- tetragonal intermetallic Ti4NbRu5 (P4/mmm), (110) slab, 8.7 Å slab: BLYP work function 3.74 eV
- tetragonal intermetallic MgHfZrPd (P4mm), (110) slab, 13.8 Å slab: MGGAC work function 3.99 eV
- rhombohedral intermetallic Ti3W3Al2 (R32), (10-10) slab, 6.1 Å slab: r2SCAN work function 4.01 eV
- tetragonal intermetallic Sc3Ir2Cu (P4/mmm), (110) slab, 6.7 Å slab: BEEF-vdW work function 4.04 eV
- orthorhombic intermetallic Co2Pd2Ni3 (Imm2), (100) slab, 5.1 Å slab: r2SCAN work function 4.33 eV
- monoclinic titanium telluride Ti2Te3 (C2/m), (100) slab, 18.0 Å slab: r2SCAN (remark: doubtful: the differences between the cells may be largely numerical noise or rounding) work function 4.44 eV
- rhombohedral palladium sulfide Pd3S2 (R32), (10-11) slab, 17.5 Å slab: HSE06 work function 5.01 eV
- intermetallic NiFe, thin film exposing the (110) face, approximately 10 Å thick, {110} in cubic notation, with molybdenum replacing the outermost iron: vdW-DF-cx work function 3.80 eV
- monoclinic intermetallic Zr3Co2Ga4 (C2/m), (010) slab, 8.1 Å slab: BEEF-vdW work function 4.34 eV
- orthorhombic intermetallic LaIrIn2 (Cmcm), (001) slab, 8.1 Å slab: r2SCAN work function 3.82 eV
- Ni2B (Pnma), (010) surface, 9.6 Å film: PBEsol work function 4.96 eV
- AuBi, (001) film, about 12 Å thick, with Ag for the outermost Au: optB88-vdW work function 4.56 eV